monoclinic ordered Na2Ga0.5Al0.5TaO5 (Cc) / r2SCAN meta-GGA / rigidity modulus: 61 GPa / Young's modulus: 157 GPa
KCaI3 (R3c), temperature: 300 / Boltzmann equation in r2SCAN / average phonon linewidth-to-frequency ratio at 300 K from the Boltzmann transport equation with r2SCAN: 8.80 %
hexagonal PdPo (P63/mmc) / r2SCAN meta-GGA / bulk modulus B0: 97 GPa
AuGeP (R3m) / r2SCAN meta-GGA / rigidity modulus: 37 GPa / Young's modulus: 96 GPa